First-principles data

Formula & Symmetry & Case & Functional & Result \\
\hline
O6 Sb2 Se1 & Ccce, #68 & - & DFT-r2SCAN & cell volume per atom 13.1 Å^3/atom \\
Co9 Ga2 Zn1 & P4/mmm, #123 & under an applied pressure of 12 GPa & PBEsol+SOC & density of states N(E) averaged over approximately E$_{F}$ ± 0.4 eV 1.435 states/eV per atom; maximum local spin moment 1.504 Bohr magnetons; maximum absolute m$_{orb}$ over all atomic sites 0.107 Bohr magnetons \\
As1 Au2 Ga1 Se4 & I-4, #82 & fixed Ag$_{2}$GaAsSe$_{4}$ cell & DFT-HSE06 & photon energy at which the absorption coefficient reaches 10 μm⁻¹ 1.594 eV; 589 nm reflectivity 35.41 %; optical constant n at 589 nm 3.400; k (589 nm) 1.302; optical constant n at 193 nm 2.149; k (193 nm) 1.609 \\
Al1 As1 Cs1 H1 & P3m1, #156 & - & TM & electron effective mass 0.43 m0 \\
Ag5 Cu4 & I4/mmm, #139 & - & SevenNet-0 (machine-learned potential) & elastic stiffness coefficient c$_{44}$ 34.88 GPa; Poisson's ratio ν$_{H}$ in the Hill approximation 0.389; polycrystalline longitudinal sound velocity 3.767 km/s; transverse wave speed c$_{T}$ in a polycrystalline solid 1.608 km/s; Debye characteristic temperature from elastic data 217.8 K \\
Ba3 Bi1 Na3 Sb2 & P-62m, #189 & - & optB88-vdW & formation energy -0.99 eV per atom \\
Fe1 Mg1 Sc2 & P4/mmm, #123 & - & MACE-MPA-0 (machine-learned potential) & frequency of the lowest Γ-point optical mode (negative values denote imaginary frequencies) 114.8 cm⁻¹ \\
ordered Mg$_{0.2}$Cd$_{0.4}$Hg$_{0.4}$Te & R3m, #160 & - & DFT-HSE06 & cell volume per atom 35.0 Å^3/atom \\